Simulation summary

When the band of the O-H stretch of hydrogen-bonded OH bonded to Si (mixed with the O-H stretch of hydrogen-bonded OH bonded to Ge; the lower in wavenumber of 2 such; one mode per cell) at the reacting site before the step Ge-O-H* + HfCl4 → Ge-O-HfCl3* + HCl (earlier: GeCl4 binds at O-H and loses Cl as HCl, then H2O replaces the grafted group's Cl with OH, releasing HCl (three times)) on (101)-oriented alpha-cristobalite SiO2 with 4.9 Q3 Si-OH surface sites per nm² (1.6 nm² cell) is calculated with rev-vdW-DF2, the mean bond length ⟨r⟩ of the stretching bonds is 0.993 Å. When a Ce atom occupying an Al lattice site in yttrium aluminum garnet (Y3Al5O12) (on the 16a site with 6 O neighbours at a mean 1.92 Å) is calculated with r2SCAN with HSE06 band edges (remark: less sure for a partly filled d or f shell; the host's gap may be too narrow; not checked against measurements), the E(1+/0) - E_VBM is 3.98 eV and the donor ionization energy (1+/0) is 2.27 eV. When TiB2 in P6/mmm (AlB2-type structure, in tension along [2-1-10], other stresses relaxed) is calculated with DFT-PBEsol, the true axial stress σ_t under 15% tensile strain is 65.1 GPa and the true axial stress σ_t under 17.5% tensile strain is 70.2 GPa. We ran DFT-r2SCAN on an O vacancy with added F near the interface of amorphous SiO2 on amorphous InGaZnO4 (6.3 Å into the amorphous InGaZnO4 from interface 2) (remark: one site in one model; an unsure charge correction; a lower structure may be missing; not checked against measurements) and found that its binding energy relative to interstitial F 5.1 Å into amorphous InGaZnO4, bound positive, Fermi level at the amorphous InGaZnO4 valence band edge is 1.54 eV. When an N atom (bonded to 4 Ga at 1.86 to 1.99 Å; 3.1 Å from the defect's centre; 1.4 Å into the GaN from the interface at the Ga face (0001) of GaN) at an N vacancy (charge +3; 3.9 Å into the GaN from the interface at the Ga face (0001) of GaN) in a stack of SiO2 on the polar faces of GaN is calculated with HSE06 ΔSCF (remark: atoms' shifts narrowly missed their lab check; one small model of the interface; an unsure alignment), the N 1s CLS vs. the mean BE in the defect-free GaN interior is 1.44 eV. When the reaction Cu(hfac)2(g) + 4 O2(g) + 2 NH3(g) → Cu(s) + Hhfac(g) + 5 CO2(g) + N2(g) + 6 HF(g) (Hhfac: hexafluoroacetylacetone (enol), hfac: hexafluoroacetylacetonate) is calculated with RPBE//rev-vdW-DF2 (remark: this method missed its lab check, putting depositions too far uphill), the ΔE_elec of reaction is -19.50 eV, the reaction free energy at 200 °C with each gas at 1 bar is -23.93 eV, the reaction free energy at 300 °C with each gas at 1 bar is -24.79 eV and the reaction free energy at 400 °C with each gas at 1 bar is -25.66 eV. When Co on As's site in monoclinic As2Se3 in P21/c (on the 4e site with 3 Se neighbours at a mean 2.42 Å) is calculated with DD-RSH-CAM, the minimum Co–Se interatomic distance in charge state +2 is 2.46 Å, the magnitude of the Co displacement from its lattice site for defect charge +2 is 0.97 Å, the minimum Co–Se interatomic distance in charge state 0 is 2.43 Å, the magnitude of the Co displacement from its lattice site for defect charge 0 is 0.48 Å, the minimum Co–Se interatomic distance in charge state -1 is 2.45 Å and the magnitude of the Co displacement from its lattice site for defect charge -1 is 0.48 Å. We ran RPBE//r2SCAN+rVV10 on the reaction Ni* + 2 Cl* + HNMe2(g) → NiCl(NMe2)(g) + HCl(g) at the added Ni atom (originally bonded to 4 Cl) on NiCl2(10-14) with one added NiCl2 unit (1.44 nm² cell) (remark: r2SCAN+rVV10 missed its lab check on which materials etch; its electronic state is in doubt) and found that its ΔE_rxn per atom removed (overall reaction) is 0.86 eV. We ran HSE06 on r2SCAN geometries on an O atom (bonded to 4 Zn; 3.08 Å from the defect) at interstitial H (charge -1; as a hydroxyl; nearest metals Zn at 2.4 Å, Ga at 2.4 Å, Zn at 2.5 Å, Zn at 2.6 Å and Ga at 2.6 Å) in amorphous In-Ga-Zn oxide (In:Ga:Zn = 1:3:6) (remark: such values missed their lab check; a learned potential made the glass; metals trap two of the electrons, and in HSE06 such forms are almost never as stable as charge +1; includes a lasting rearrangement of the glass) and found that its ¹⁷O quadrupolar coupling constant C_Q is 4.03 MHz. When a shorted capacitor of wurtzite Al0.67Sc0.33N (0001) between W(110) electrodes (8 cation planes thick, ordered alloy with zigzag chains of the rarer cation, bcc W strained to fit the film, abrupt single-domain model, with 1/3 N added for each outermost cation at its top interface, polarized away from the top interface, at the interface that the polarization points away from) is calculated with r2SCAN+rVV10 (remark: not checked against measurements), the areal density of N(film)–W(electrode) contacts is 32.6 per nm², the minimum distance between N in the film and W in the electrode is 1.95 Å, the average N(film)–W(electrode) contact distance is 2.17 Å, the areal density of Al(film)–W(electrode) contacts is 14.5 per nm², the minimum distance between Al in the film and W in the electrode is 2.69 Å and the average Al(film)–W(electrode) contact distance is 3.08 Å. We ran rev-vdW-DF2 on breakdown of SiF2N(CH3)2 already adsorbed on Co/Si-terminated CoSi2(110) into N(CH3)2* and SiF2* (remark: not checked against measurements) and found that its reaction energy with each species adsorbed separately is 0.16 eV. We ran LAK on r2SCAN geometries on an O atom (bonded to 4 Zn; 3.43 Å from the defect) at an O vacancy holding two H (charge +2; as one H on metal and a hydroxyl; the missing O was bonded to 2 Ga and 1 Zn; nearest metals Ga at 1.7 Å, Zn at 2.0 Å, Ga at 2.9 Å, Zn at 3.0 Å and Ga at 3.3 Å) in a-Ga-Zn-O (cation ratio Ga:Zn = 1:5) (remark: such values missed their lab check; a learned potential made the glass) and found that its ¹⁷O quadrupolar coupling constant C_Q is 2.06 MHz. We ran PBE0-D3(BJ)//ωB97X-D3(BJ) on the gas-phase ion-pair formation e⁻ + Hf(NHtBu)(OMe)3 → Hf(OMe)3⁻ + NHtBu⁺ (rearranged) + e⁻ (remark: not checked against measurements) and found that its 0 K thermochemical limit for the reaction is 8.81 eV. When an added N atom (bonded to 3 Si at 1.78 to 1.79 Å; 2.5 Å into the 4H-SiC from the interface) at N on C's site with added H (charge 0; 2.1 Å into the 4H-SiC from the interface) in a stack of SiO2 film on (11-20)-oriented 4H-SiC is calculated with r2SCAN ΔSCF on HSE06 geometries (remark: atoms' shifts narrowly missed their lab check; one small model of the interface), the N 1s core-electron binding energy (CEBE) from the 4H-SiC VBM, with one-line calibration to experiment is 396.35 eV. We ran DFT-r2SCAN on a Ga atom (bonded to 4 O at 1.81 to 1.93 Å) in a-In-Ga-O (cation ratio In:Ga = 1:2) (defect-free, quenched sample 8) (remark: such values missed their lab check; a learned potential made the glass) and found that its ⁷¹Ga quadrupole coupling constant (C_Q) is -26.7 MHz and its asymmetry parameter η of the electric field gradient tensor is 0.84. When a Ga atom occupying a Si lattice site next to the Si vacancy in zincblende SiGe (an ordered alloy, charge 0, spin 1/2, about C1 symmetry, nucleus: Si with 4 Ge at 2.39 to 2.41 Å, 2.4 Å from the atom with the most spin) is calculated with DD-PBE0 on HSE06 geometries (remark: the isotropic part lacks core polarization), the ²⁹Si Fermi contact term is -8.73 MHz and the b(²⁹Si) (A∥ = a + 2b) is -4.21 MHz.